First-principles data

Within r2SCAN+rVV10, TaGa2F8 (C2/m, monoclinic) is found to have a DOS within ~0.4 eV of EF of 0.053 states/eV per atom.